According to transition-state theory on optB88-vdW//r2SCAN+rVV10 (no better than guessing on published processes), the initial uptake of tetrakis(dimethylamido)zirconium with no inhibitor on Cu with native oxide, represented by Cu₂O(100) bearing 5.6 bridging OH/nm², compared to a-SiO₂ bearing 4.1 OH/nm² (precursor pressure of 10 Pa) (remark: r2SCAN+rVV10 missed its lab check on sticking probabilities; first steps on ideal surfaces, not a film's selectivity; one patch of a glass that a learned potential made; the slab has a lower form; this approach missed its lab check on selectivity; uptake on SiO2 may be too high; uptake on oxidised Cu may be too high) has a log10 of the uptake rate on oxidised Cu over that on SiO₂ at 150 °C of 0.0, a log10 of the uptake rate on oxidised Cu over that on SiO₂ at 250 °C of 0.0 and a log10 of the uptake rate on oxidised Cu over that on SiO₂ at 350 °C of 0.0.